Computed values

At the MACE-MPA-0 (machine-learned potential) level, MgSc2O4 (Cmcm) (remark: without LO-TO splitting) shows a highest zone-center phonon of 634 cm⁻¹.

At the GGA-PBEsol level, LaTi2CoIr intermetallic (Cmcm) (remark: without LO-TO splitting) shows a highest zone-center phonon of 319 cm⁻¹.

According to PET-OMAD-S (machine-learned potential), NbSi4C5 (I-4m2) (remark: without LO-TO splitting) has a highest zone-center phonon of 850 cm⁻¹.

At the rVV10 level, TaWS3Te (P3m1) (+3% strain applied along the [1-100] axis) (remark: without LO-TO splitting) shows a highest zone-center phonon of 373 cm⁻¹.